[r2SCAN meta-GGA] IrSi (Pnma), free-standing 1.26 nm thick (001) film, 16 atomic layers, both faces Si-terminated and cut 0.89 Å above the next Ir layer: DOS at EF = 0.412 states/(eV atom)
[PBEsol on HSE06 geometries] hafnon (HfO₄Si), substitutional Y impurity at the Hf site adjacent to an O monovacancy (Y_Hf–V_O), 0 charge state, S = 1/2, symmetry close to Cs (remark: this charge is never the stable one): total spin population on the Hf atoms = 0.07 electrons, total spin population on the O atoms = 0.34 electrons, total spin population on the Si atoms = 0.52 electrons, total spin population on the Y atoms = 0.07 electrons